Calculated properties

Task: estimate the LAK on r²SCAN geometries result for a Ga atom (neighbours O at 1.79, 1.89 and 1.90 Å; nearest metal Ga at 2.98 Å; 1.7 Å from the defect) with the most spin in its sphere at an O vacancy (charge +1; the missing O was bonded to 1 In, 1 Ga and 2 Zn; nearest metals Ga at 1.7 Å, In at 2.4 Å, Zn at 2.4 Å, Zn at 2.9 Å and Zn at 3.4 Å) in amorphous InGaZnO4 (cooled at 270 K/ps) (remark: not checked against measurements; a learned potential made the glass; the structure isn't a minimum in HSE06; the isotropic part lacks core polarization; this form is never the stable one in HSE06).
Answer: isotropic component of the ⁶⁹Ga hyperfine coupling tensor 1523 MHz, principal value of A(⁶⁹Ga) with the smallest magnitude 1454 MHz, principal ⁶⁹Ga hyperfine coupling constant of intermediate magnitude 1460 MHz and largest-magnitude principal value of the ⁶⁹Ga hyperfine tensor 1655 MHz

Task: estimate the HSE06 on r²SCAN geometries result for a Ga atom (neighbours O at 1.80, 1.83 and 1.84 Å; nearest metal Ga at 2.60 Å; 1.94 Å from the defect) at an O vacancy (charge +1; the missing O was bonded to 3 Ga; nearest metals Ga at 1.6 Å, Ga at 1.9 Å, Ga at 2.7 Å, Zn at 3.2 Å and Zn at 3.2 Å) in amorphous Ga-Zn oxide (Ga:Zn = 1:1) (remark: not checked against measurements; a learned potential made the glass; this method's Ga and In couplings were 30 to 70% too small in two measured radicals; the isotropic part lacks core polarization; this form is never the stable one in HSE06).
Answer: isotropic component of the ⁶⁹Ga hyperfine coupling tensor 729 MHz, principal value of A(⁶⁹Ga) with the smallest magnitude 668 MHz, principal ⁶⁹Ga hyperfine coupling constant of intermediate magnitude 669 MHz and largest-magnitude principal value of the ⁶⁹Ga hyperfine tensor 849 MHz

Task: estimate the LAK on r²SCAN geometries result for a Ga atom (neighbours O at 1.85, 1.91, 1.92 and 2.03 Å; H at 1.87 Å; nearest metal Ga at 2.86 Å; 1.87 Å from the defect) at an O vacancy holding two H (charge +1; as H2; the missing O was bonded to 1 In and 2 Ga; nearest metals Ga at 2.1 Å, In at 2.5 Å, Ga at 2.6 Å, Ga at 2.9 Å and Ga at 3.4 Å) in amorphous multicomponent oxide with In, Ga and Zn cations in a mole ratio of 1:4:1 (remark: not checked against measurements; a learned potential made the glass; the isotropic part lacks core polarization; this form is never the stable one in HSE06).
Answer: isotropic component of the ⁶⁹Ga hyperfine coupling tensor 549 MHz, principal value of A(⁶⁹Ga) with the smallest magnitude 505 MHz, principal ⁶⁹Ga hyperfine coupling constant of intermediate magnitude 509 MHz and largest-magnitude principal value of the ⁶⁹Ga hyperfine tensor 633 MHz

Q: What does r2SCAN give for the metal with the most spin at interstitial H (charge 0; with one electron trapped on metals) in Ga2O3 with an amorphous structure (remark: not checked against measurements; a learned potential made the glass; this method's Ga and In couplings were 30 to 70% too small in two measured radicals; the isotropic part lacks core polarization; such forms are almost never the stable ones; some sites may ionize in a larger cell)?
A: The isotropic ⁶⁹Ga hyperfine coupling (mean over 4 sites where that is Ga) is 2732 MHz, the isotropic ⁶⁹Ga hyperfine coupling (lowest of 4 sites where that is Ga) is 2390 MHz, the isotropic ⁶⁹Ga hyperfine coupling (highest of 4 sites where that is Ga) is 3252 MHz and the scatter (1σ) of the isotropic ⁶⁹Ga hyperfine coupling (over 4 sites where that is Ga) is 392 MHz.

Q: What does LAK on r²SCAN geometries give for a Ga atom (neighbours O at 1.91, 1.92, 1.94, 1.96 and 1.98 Å; nearest metal Ga at 2.83 Å; 4.82 Å from the defect) at an O vacancy (charge +1; the missing O was bonded to 2 Ga and 1 Zn; nearest metals Ga at 1.6 Å, Zn at 2.0 Å, Ga at 2.5 Å, Ga at 2.8 Å and Ga at 3.2 Å) in non-crystalline Ga-Zn oxide of metal composition Ga:Zn = 5:1 (remark: not checked against measurements; a learned potential made the glass; the isotropic part lacks core polarization; this form is never the stable one in HSE06)?
A: The isotropic component of the ⁶⁹Ga hyperfine coupling tensor is 53.8 MHz, the principal value of A(⁶⁹Ga) with the smallest magnitude is 52.0 MHz, the principal ⁶⁹Ga hyperfine coupling constant of intermediate magnitude is 52.2 MHz and the largest-magnitude principal value of the ⁶⁹Ga hyperfine tensor is 57.4 MHz.

Task: estimate the r2SCAN result for a Ga atom (neighbours O at 1.86, 1.93 and 1.94 Å; nearest metal Zn at 2.84 Å; 1.7 Å from the defect) with the most spin in its sphere at an O vacancy (charge +1; the missing O was bonded to 1 Ga and 3 Zn; nearest metals Ga at 1.7 Å, Zn at 2.1 Å, Zn at 2.4 Å, Zn at 2.7 Å and Zn at 3.3 Å) in amorphous multicomponent oxide with In, Ga and Zn cations in a mole ratio of 1:3:6 (remark: not checked against measurements; a learned potential made the glass; this method's Ga and In couplings were 30 to 70% too small in two measured radicals; the isotropic part lacks core polarization; this form is never the stable one in HSE06).
Answer: isotropic component of the ⁶⁹Ga hyperfine coupling tensor 2775 MHz, principal value of A(⁶⁹Ga) with the smallest magnitude 2717 MHz, principal ⁶⁹Ga hyperfine coupling constant of intermediate magnitude 2720 MHz and largest-magnitude principal value of the ⁶⁹Ga hyperfine tensor 2887 MHz

Q: What does HSE06 on r²SCAN geometries give for a Ga atom (neighbours O at 1.80, 1.80 and 1.81 Å; nearest metal Zn at 2.99 Å; 1.82 Å from the defect) at an O vacancy (charge +1; the missing O was bonded to 2 In, 1 Ga and 1 Zn; nearest metals In at 1.7 Å, Ga at 1.8 Å, Zn at 2.6 Å, In at 2.6 Å and Ga at 3.7 Å) in amorphous multicomponent oxide with In, Ga and Zn cations in a mole ratio of 1:3:2 (remark: not checked against measurements; a learned potential made the glass; this method's Ga and In couplings were 30 to 70% too small in two measured radicals; the isotropic part lacks core polarization; this form is never the stable one in HSE06)?
A: The isotropic component of the ⁶⁹Ga hyperfine coupling tensor is 196 MHz, the principal value of A(⁶⁹Ga) with the smallest magnitude is 163 MHz, the principal ⁶⁹Ga hyperfine coupling constant of intermediate magnitude is 164 MHz and the largest-magnitude principal value of the ⁶⁹Ga hyperfine tensor is 261 MHz.

Q: What does LAK on r²SCAN geometries give for a Ga atom (neighbours O at 1.78, 1.81 and 1.83 Å; nearest metal Zn at 3.01 Å; 1.86 Å from the defect) at an O vacancy (charge +1; the missing O was bonded to 3 Ga; nearest metals Ga at 1.6 Å, Ga at 1.9 Å, Ga at 2.2 Å, Zn at 3.4 Å and Ga at 3.5 Å) in non-crystalline Ga-Zn oxide of metal composition Ga:Zn = 2:1 (remark: not checked against measurements; a learned potential made the glass; the isotropic part lacks core polarization; this form is never the stable one in HSE06)?
A: The isotropic component of the ⁶⁹Ga hyperfine coupling tensor is 198 MHz, the principal value of A(⁶⁹Ga) with the smallest magnitude is 167 MHz, the principal ⁶⁹Ga hyperfine coupling constant of intermediate magnitude is 167 MHz and the largest-magnitude principal value of the ⁶⁹Ga hyperfine tensor is 260 MHz.